First-principles data

PET-MAD-S 1.6 (machine-learned potential) gives RaPbTeO6 in P312 an elastic constant C44 of 40.34 GPa, a Poisson's ratio (Hill average) of 0.290, a longitudinal speed of sound in a polycrystal of 4.223 km/s, a transverse speed of sound in a polycrystal of 2.297 km/s and an elastic Debye temperature of 295.4 K.
PBEsol gives ZnS (zinc sulfide) in P6₃mc, #186 (+1% [11̄00] uniaxial strain) a lowest optical phonon at the zone centre (negative if imaginary) of 17.51 cm⁻¹.
WC gives MnGa₂Se₄ (manganese gallium selenide) in I4̄, #82 a net magnetic moment of 0.71 μB/atom.
HSE06 predicts that the Lu-Mg compound Lu₂Mg in P6₃/mmc, #194 (lattice parameters set to Lu₂In values) has a density of states within about 0.2 eV of the Fermi level of 0.776 states/eV per atom.
SevenNet-0+D3(BJ) (machine-learned potential) gives Li2H4O2BrI in Pmm2 (-0.5% uniaxial strain along [001]) a volume of 13.5 Å³/atom.
r2SCAN+rVV10 predicts that PtWS₃Te in P3m1, #156 (lattice parameters set to VPtS₃Te values) has a mean distance to the nearest neighbour of 2.460 Å and a mean distance from the W site to its 3 nearest neighbours of 2.422 Å.
LDA predicts that PbTe (lead telluride) in P6₃/mmc, #194 (-0.8% [112̄0] uniaxial strain) (remark: doubtful: the smearing may have much effect on the result) has a lowest optical phonon at the zone centre (negative if imaginary) of 44.85 cm⁻¹.
r2SCAN+SOC predicts that ordered YTe₀.₅Se₀.₅ in R3m, #160 (-0.75% [112̄0] uniaxial strain) (remark: doubtful) has a mean Fermi velocity of 2.938 10⁵ m/s.
MS-B86bl gives Pb₂AlNbO₆ (lead aluminum niobium oxide) in Fm3̄m, #225 a formation energy of -2.01 eV/atom.
r2SCAN gives the Ta-Rh-Ru compound TaRh₂Ru in P4/mmm, #123 a density of states within about 0.2 eV of the Fermi level of 0.735 states/eV per atom, a mean Fermi velocity of 4.896 10⁵ m/s, a Drude plasma energy (mean over directions) of 6.234 eV, a Drude plasma energy (in the basal plane) of 5.986 eV, a Drude plasma energy (along c) of 6.702 eV and a resistivity times mean free path, ρλ (mean over directions) of 7.497 10⁻¹⁶ Ω m².
LC-ωPBE predicts that Ba₂CaS₃ (barium calcium sulfide) in P3̄m1, #164 has a calculated smallest direct gap of 8.349 eV.
HSE06 predicts that Li2Ba2PAs in P-6m2 has a calculated smallest direct gap of 1.612 eV and a hole mass (harmonic mean over directions) of 0.357 m_e.
HSE06 predicts that SnGe in F-43m has a density of states within about 0.2 eV of the Fermi level of 0.007 states/eV per atom.
MACE-MPA-0 (machine-learned potential) predicts that ordered Hf₁.₅Ti₀.₅MoPt in I4mm, #107 has a transverse speed of sound in a polycrystal of 2.024 km/s and an elastic Debye temperature of 260.2 K.
HSE06 predicts that Na₃AsS₄ in I4̄3m, #217 has a formation energy of -0.84 eV/atom.
OFR2 gives the Mg-Ti-Pd-In compound MgTiPdIn in F4̄3m, #216 a volume of 17.3 Å³/atom.
r2SCAN+D3(BJ) predicts that Ca₃SnF₂ (calcium tin fluoride) in Cmcm, #63 (remark: doubtful) has a mean electronic relative permittivity of 9.033 and a long-wavelength refractive index (mean over directions) of 3.006.
r2SCAN gives CrRh4 in I4/m (-1% uniaxial strain along [100]) a density of states within about 0.2 eV of the Fermi level of 0.942 states/eV per atom, a spin polarisation near the Fermi level of 25.23 %, a largest spin moment on one atom of 2.828 μB, an energy relative to the unstrained cell of 1.256 meV/atom and a uniaxial stress, positive in tension of -2.958 GPa.
MS2 predicts that NaInSe₂ (sodium indium selenide) in P3̄m1, #164 has a formation energy of -0.87 eV/atom.
r2SCAN+D3(BJ) predicts that InHS in P1̄, #2 has a volume of 22.4 Å³/atom.
r2SCAN gives In4AsSb3 in P3m1 (remark: without LO-TO splitting) a highest zone-center phonon frequency of 206 cm-1.
PBEsol gives Ca₂ZnO₃ (calcium zinc oxide) in C2/m, #12 (remark: doubtful) a hole mass (harmonic mean over directions) of 1.592 m_e.
PBEsol predicts that SiGe in Amm2 has a lowest optical phonon at the zone centre (negative if imaginary) of 65.99 cm⁻¹.
MS-PBEl gives Ru2RhNi in P2/m (remark: doubtful: it includes the strain energy of another functional's geometry) a formation energy of 0.15 eV/atom.
LDA predicts that ordered Cd₀.₅Mg₀.₅Se in P4/mmm, #123 (lattice parameters set to CdMgS₂ values) (remark: without LO-TO splitting) has a highest zone-center phonon frequency of 269 cm-1.
HSE06 gives CuSr₂O₂Cl in R3̄m, #166 (lattice parameters set to Sr₂CuO₂Br values) a calculated smallest direct gap of 4.347 eV.
MACE-MPA-0 (machine-learned potential) gives Ag₂CaPbBr₆ (silver calcium lead bromide) in R3, #146 a volume of 31.9 Å³/atom.
r2SCAN gives Ti₄VMo₃C₄ (titanium vanadium molybdenum carbide) in R3m, #160 a volume of 12.5 Å³/atom.
r2SCAN gives the Sr-Eu-Al compound Sr₂EuAl in P4mm, #99 a net magnetic moment of 1.88 μB/atom.
HSE06 gives the W-In-Al compound WInAl₂ in I4/mmm, #139 (remark: doubtful: the cell is unstable against strain in DFT) an elastic constant C11 of 109.7 GPa, an elastic constant C12 of 251.2 GPa, an elastic constant C13 of 79.86 GPa, an elastic constant C33 of 257.2 GPa and an elastic constant C44 of 68.49 GPa.
BEEF-vdW gives Zn4Te3Se in Amm2 a mean electron effective mass of 0.09 m_e.
HISS gives the Sr-Nb-Au compound SrNb₂Au₂ in I4/mmm, #139 a density of states within about 0.2 eV of the Fermi level of 0.862 states/eV per atom.